HSE gives Rb2ScUSe4 (P2/m) a theoretical VBM–CBM gap of 0.67 eV.
HSE gives RhAsP (#14) a theoretical VBM–CBM gap of 0.54 eV.
HSE gives Rb2GeBr6 (Fm-3m) a theoretical VBM–CBM gap of 1.60 eV.
r2SCAN+rVV10 gives AuNa2KS2 (#58) a theoretical VBM–CBM gap of 2.95 eV.
r2SCAN+rVV10 predicts that LiCdScBr6 (P-31c) has a theoretical VBM–CBM gap of 3.23 eV.
r2SCAN+rVV10 gives SbI5F6 (#2) a theoretical VBM–CBM gap of 1.18 eV.
r²SCAN gives ZnPtSr2 (#11) a theoretical VBM–CBM gap of 0.00 eV.
HSE predicts that Cs2InP (Amm2) has a theoretical VBM–CBM gap of 0.72 eV.
HSE predicts that MoPbKF6 (#163) has a theoretical VBM–CBM gap of 3.60 eV.
HSE predicts that Bi3SeCl7 (P3m1) has a theoretical VBM–CBM gap of 3.22 eV.
HSE gives RuSrF6 (#5) a theoretical VBM–CBM gap of 2.62 eV.
HSE predicts that IrCs2Cl2F4 (#139) has a theoretical VBM–CBM gap of 1.95 eV.
HSE gives TlKSO4 (#11) a theoretical VBM–CBM gap of 5.87 eV.
HSE predicts that BaMg(CO3)2 (R-3m) has a theoretical VBM–CBM gap of 6.04 eV.
HSE predicts that Ag2Se2O7 (#12) has a theoretical VBM–CBM gap of 1.96 eV.
HSE predicts that PtTl3Li3O8 (#166) has a theoretical VBM–CBM gap of 2.01 eV.
r2SCAN+rVV10 gives CaK2I4 (#55) a theoretical VBM–CBM gap of 4.29 eV.
HSE predicts that Cr5FrTe8 (#12) has a theoretical VBM–CBM gap of 0.00 eV.
r²SCAN gives GaIn2Ni7As2 (#12) a theoretical VBM–CBM gap of 0.00 eV.
HSE gives Rh2Sc2O7 (#227) a theoretical VBM–CBM gap of 0.84 eV.
HSE predicts that MnYBa2S5 (#36) has a theoretical VBM–CBM gap of 0.90 eV.
HSE gives Pt2SrO6 (#162) a theoretical VBM–CBM gap of 0.00 eV.
HSE gives Ce2N2H (#164) a theoretical VBM–CBM gap of 0.00 eV.
HSE gives CrSr2O5 (#12) a theoretical VBM–CBM gap of 2.13 eV.